First-principles data

amorphous InGaZnO4 bearing 6.9 OH groups per square nanometer, In atom (bonded to 3 Cl, and to 2 O of the surface) of intact adsorbed InCl3, coverage = 0.86/nm2
functional: r2SCAN+rVV10
remark: one small patch, and a learned potential made the glass; the surface is metastable, as it has a lower form; partly dissociated, with a bond stretched by over 18%; a bond of the surface opens
shortest In–Cl bond length: 2.36 Å
maximum bond distance r_max(In–Cl): 2.75 Å
min. In-O bond length (to surface): 2.07 Å
longest adsorbate–surface In–O bond: 2.20 Å
height relative to the topmost heavy atom of the surface before adsorption: 0.2 Å